Computed values

| formula | symmetry | case | theory | remark | result |
|---|---|---|---|---|---|
| M'-YTaO4 | P2/c | +2% uniaxial strain along [001] | PBEsol | - | ΔE vs. the undeformed cell 3.387 meV atom⁻¹; uniaxial stress (tension positive) 4.653 GPa |
| NaMoSe3 | Pm-3m | - | PET-MAD-S 1.6 (machine-learned potential) | - | lowest zone-center optical phonon frequency (negative if imaginary) -140.2 cm-1 |
| Rb2Se3 | Cmc2_1 | -2.25% [010] uniaxial strain | RPBE | - | electron band mass 0.47 mₑ |
| cobalt monosilicide | P6_3/mmc | - | RPBE | doubtful: it includes the strain energy of another functional's geometry | structural energy difference relative to the Pmmn form 489.7 meV atom⁻¹ |
| ordered SrZr0.5Ti0.5O3 | P4/mmm | - | r2SCAN | - | formation enthalpy -3.49 eV atom⁻¹ |
| MnPt3O8 | C2/m | -0.75% (001) biaxial strain | PBE | - | mean atomic volume 10.6 Å³ per atom |
| ordered W0.25Mo0.75Si2 | C2/m | -1.6% (001) biaxial strain | SevenNet-l3i5 (machine-learned potential) | - | mean atomic volume 13.4 Å³ per atom |
| cubic BZO | Pm-3m | under an applied pressure of 4 GPa | r2SCAN | - | lowest zone-center optical phonon frequency (negative if imaginary) 114.4 cm-1 |
| ordered GaP0.8As0.2 | R3m | - | PET-OMat-S (machine-learned potential) | without LO-TO splitting | top zone-centre optical mode 369 cm-1 |
| rhombohedral nickel subselenide | - | -0.5% (0001) biaxial strain | PBE | - | theoretical band gap E_g 0.00 eV |
| germanium(IV) nitride | I-43d | under an applied pressure of 6 GPa | revPBE | - | theoretical band gap E_g 2.26 eV |
| Ba2MgCl4I2 | I4/mmm | - | PBEsol | - | mean atomic volume 36.2 Å³ per atom |